Simulation summary

Formula & Case & Functional & Remark & Scavenging energy to move this site's O into the electrode (negative if favourable) (between the electrode's inner atoms) [eV] & Scavenging energy to move this site's O into the electrode (negative if favourable) (in a vacancy of N that the electrode already has) [eV] \\
\hline
V_O in TaN(001)/a-SiO$_2$/TaN(001) with 4.0×10¹⁴ cm⁻² extra O & amorphous SiO$_2$ region, 5.9 Å away from the last atomic plane of the electrode at interface 1, bonded to 2×Si, 8.0×10¹³ cm⁻² & HSE & one site in one model; in the electrode's N vacancy, the O ends in a void beside the site; not checked against measurements & 4.98 & 4.66 \\